Calculated properties

Task: estimate the r2SCAN result for Hf3MnFe8 (R3m).
Answer: formation energy -0.21 eV/atom

Task: estimate the r2SCAN result for LaRhPtGa2 intermetallic (P4/nmm).
Answer: formation energy -1.03 eV/atom

Task: estimate the r2SCAN result for Pd2Pt6In intermetallic (P42/mnm).
Answer: formation energy -0.23 eV/atom

Task: estimate the r2SCAN+rVV10 result for Rb2Pa2UTe6 (rubidium protactinium uranium telluride) (C2/m).
Answer: formation energy -1.14 eV/atom